{"formula": "tetragonal InTe", "xc": "r²SCAN+rVV10", "theoretical density [g/cm³]": 6.28, "formation energy with respect to competing phases [meV per atom]": 67, "crystal binding energy relative to isolated atoms [eV/atom]": 2.95, "experimental value": "density 6.29 g/cm³ (298 K)"}
{"formula": "CsTmCdTe3", "sg": "Cmcm", "xc": "r²SCAN+rVV10", "theoretical density [g/cm³]": 6.08, "formation energy with respect to competing phases [meV per atom]": -17, "experimental value": "density 6.036 g/cm³ (orthorhombic, X-ray density)"}